DFT results

Task: estimate the DFT-PBEsol result for AlB3N2As2 (R3m).
Answer: formation energy -0.25 eV per atom

Q: What does GW (G0W0 from PBE) give for orthorhombic perovskite barium titanate (+3% [010] uniaxial strain)?
A: The calculated minimum direct band gap is 4.458 eV.
Measurements on unstrained BaTiO3 (P4mm) find a smallest direct gap of 3.05 eV (298 K, optical absorption).

Q: What does PET-MAD-S 1.6 (machine-learned potential) give for SnSi5C6 (P3m1)?
A: The mean atomic volume is 11.3 Å3/atom.

Q: What does DFT (r2SCAN) give for ordered In0.75Al0.25Sb (Pm)?
A: The electron effective mass is 0.03 m₀.

Q: What does DFT (r2SCAN) give for chromium nitride (Fm-3m) (keeping the NbN lattice)?
A: The net spin moment is 1.50 μ_B/atom.

Q: What does LAK give for ordered SnSi1.5Ge0.5C2 (P3m1) ((0001) in-plane biaxial strain of -0.75%)?
A: The density of states N(E) averaged over approximately E_F ± 0.2 eV is 0.145 states/eV per atom.

Q: What does DFT-PBEsol give for barium disilicide (P6/mmm) (+0.5% [1-100] uniaxial strain)?
A: The density of states N(E) averaged over approximately E_F ± 0.2 eV is 0.570 states/eV per atom, the elastic strain energy is 0.085 meV per atom and the uniaxial stress (tension positive) is 0.130 GPa.

Q: What does DFT-PBE give for YCoGa (Pnma)?
A: The highest spin moment of any atom is 0.000 Bohr magnetons.

Q: What does DFT-PBEsol give for CrWMo2O12 (Imm2) (remark: doubtful)?
A: The reciprocal of the direction-averaged inverse hole effective mass is 0.644 m₀.

Task: estimate the PBE+U result for ScCoNiO4 (Pmc2_1).
Answer: mean atomic volume 11.1 Å3/atom

Task: estimate the DFT-PBE result for ordered Zr0.5Ti0.5N (R-3m).
Answer: unit cell dimension a 3.140 Å, c lattice constant 15.30 Å, mass per unit volume 6.372 g/cm3, ⟨d_NN⟩ 2.194 Å, shortest Zr–X distance (X in the first shell) 2.264 Å and maximum first-shell bond length around zirconium 2.264 Å

Q: What does HSE06@PBE give for ordered K1.5Li1.5P0.5As0.5 (R3m)?
A: The calculated band gap is 1.77 eV.